Computed values

Task: estimate the r2SCAN+rVV10 result for monoclinic Ga3IrSe3 (space group No. 8).
Answer: compression modulus 95 GPa

Q: What does PBE give for cubic Os3Sn7 (space group No. 229)?
A: The theoretical density is 10.84 g/cm^3, the decomposition energy (negative if stable) is 43 meV per atom, the cohesive energy of the solid is 4.70 eV/atom and the density of states at the Fermi level is 0.58 per eV per atom.